Simulation summary

| Crystal | Space group | Case | Method | Remark | Result | experimental value |
|---|---|---|---|---|---|---|
| orthorhombic Ni3Cu3Sn2 intermetallic | Pmm2, No. 25 | - | GGA-PBE | - | density of states within about 0.2 eV of the Fermi level 0.541 states/eV per atom | - |
| CsAuSe | Cmcm | +1.5% biaxial strain in the (001) plane | r²SCAN | - | theoretical band gap 2.06 eV | - |
| rhombohedral ordered MgS0.6Se0.4 | R3m, No. 160 | - | GGA-PBEsol | - | theoretical band gap 2.61 eV | - |
| B2 CuPd | Pm-3m | - | GGA-PBE | - | Drude plasma energy (mean over directions) 5.688 eV; resistivity times mean free path, ρλ (mean over directions) 9.530 10⁻¹⁶ Ω m²; Poisson's ratio (Hill average) 0.367 | - |
| monoclinic InAgO (indium silver oxide) | C2/m, No. 12 | - | GGA-PBE | - | mean distance from the Ag site to its 2 nearest neighbours 2.143 Å | - |
| trigonal SnO2 (stannic oxide) | P3_121, No. 152 | - | GW (G₀W₀@PBE) | - | theoretical smallest direct gap 3.423 eV | SnO2 (P42/mnm): band gap = 3.5 eV (approximate) |
| orthorhombic Si4CGe3 | Amm2, No. 38 | -0.8% [010] uniaxial strain | GGA-PBEsol | - | energy relative to the unstrained cell 0.582 meV/atom; uniaxial stress, positive in tension -1.292 GPa | - |
| rhombohedral Ge2SnN4 | R3m, No. 160 | - | PET-OMat-S (machine-learned potential) | - | volume 11.4 Å³ per atom | - |
| tetragonal ordered In0.5Al0.5P | P-4m2, No. 115 | +1% [110] uniaxial strain | GFN1-xTB (tight binding) | without LO-TO splitting | top optical phonon 365 cm⁻¹ | - |
| Ga2AsSb | P3m1 | +2% biaxial strain in the (0001) plane | r2SCANh | doubtful: it includes the strain energy of another functional's geometry | energy relative to the unstrained cell 19.71 meV/atom | - |
| hexagonal CrCoAs (chromium cobalt arsenide) | P-62m, No. 189 | - | SevenNet-0 (machine-learned potential) | not the ground state | volume 13.0 Å³ per atom | - |
| Mg2TiGeO6 | R3 | +1.5% biaxial strain in the (0001) plane | GGA-PBEsol | - | strain normal to the (0001) plane -0.975 % | - |
| monoclinic Zn2InAl3O8 (zinc indium aluminum oxide) | Cm, No. 8 | under biaxial strain of -3% in the (100) plane | MACE-MPA-0 (machine-learned potential) | - | volume 10.4 Å³ per atom | - |
| orthorhombic Ni3Au intermetallic | Imm2, No. 44 | under biaxial strain of +1% in the (010) plane | EAM (force field) | - | energy relative to the unstrained cell 1.919 meV/atom; mean in-plane stress, positive in tension 2.361 GPa | - |
| Zn2Sn2Se3Te3 | Cm | - | PBE+D3(BJ) | - | volume 27.9 Å³ per atom | - |
| rhombohedral RuCo3GeSi3 | R3, No. 146 | under biaxial strain of -1.5% in the (0001) plane | GGA-PBEsol | - | lattice constant a 6.258 Å; lattice constant c 8.033 Å; density 7.949 g/cm³; mean distance to the nearest neighbour 2.319 Å; shortest distance from Si to its first shell of neighbours 2.306 Å; longest distance from Si to its first shell of neighbours 2.883 Å | - |
| tetragonal ordered Hf0.5Zr0.5O2 | P-4m2, No. 115 | - | GW (G₀W₀@PBE) | - | theoretical smallest direct gap 5.945 eV | - |
| Mn2S3 | R-3c | - | GGA-PBE | not the ground state | volume 15.0 Å³ per atom | - |
| rhombohedral Pb2HfTiO6 (lead hafnium titanium oxide) | R3m, No. 160 | ε_biax = +1.5% in the (11-20) plane, all other strains zero | GLLB-SC | - | mean electron mass 1.49 electron masses | - |
| tetragonal NiAg2O4 (nickel silver oxide) | I4_1/a, No. 88 | - | GGA-PBE | - | theoretical band gap 0.00 eV | - |
| trigonal ordered SnS0.5Se1.5 | P-3m1, No. 164 | under biaxial strain of +0.5% in the (0001) plane | PBE+D3(BJ) | - | hole mass (harmonic mean over directions) 0.589 m_e; energy relative to the unstrained cell 0.438 meV/atom; mean in-plane stress, positive in tension 0.584 GPa | - |
| tetragonal GaAl2As3 (gallium aluminum arsenide) | I-4m2, No. 119 | - | PET-MAD-S 1.6 (machine-learned potential) | - | bulk modulus 67 GPa | - |
| tetragonal Ca3PbF8 (calcium lead fluoride) | P4/mmm, No. 123 | shear strain of +3.6% between the [110] and [001] directions | HSE06@PBE | - | theoretical band gap 6.05 eV | - |
| trigonal ordered CdS0.5Se0.5 | P3m1, No. 156 | under biaxial strain of +2.25% in the (11-20) plane | GGA-PBEsol | - | hole mass (harmonic mean over directions) 0.231 m_e; energy relative to the unstrained cell 6.187 meV/atom; mean in-plane stress, positive in tension 1.789 GPa | - |
| antifluorite potassium chloroplatinate | Fm-3m, No. 225 | - | GGA-PBEsol | - | theoretical band gap 1.64 eV | - |
| trigonal Ge2InGaTe5 | P3m1, No. 156 | - | GGA-PBE | doubtful: it includes the strain energy of another functional's geometry | energy of formation -0.15 eV per atom | - |
| CaPd2PAs | P4mm | - | GGA-PBE | - | density of states within about 0.2 eV of the Fermi level 0.382 states/eV per atom | - |
| orthorhombic WTi2ReS8 (tungsten titanium rhenium sulfide) | Pmm2, No. 25 | - | r2SCAN+rVV10 | - | density of states within about 0.4 eV of the Fermi level 0.363 states/eV per atom | - |
| hexagonal Ge3C | P-6m2, No. 187 | - | GFN1-xTB (tight binding) | - | volume 18.9 Å³ per atom | - |
| Na5MnO5 | C2/c | spins alternating (001) planes | r²SCAN | - | theoretical band gap 1.48 eV | - |
| Co8BN | P-42m | - | GGA-PBEsol | - | density 8.054 g/cm³; mean distance to the nearest neighbour 1.777 Å; lattice constant a 3.802 Å; lattice constant c 7.080 Å; mean distance from the B site to its 4 nearest neighbours 1.821 Å | - |
| Pt3CoNi8 | Pmmm | - | PET-OMat-S (machine-learned potential) | without LO-TO splitting | top optical phonon 250 cm⁻¹ | - |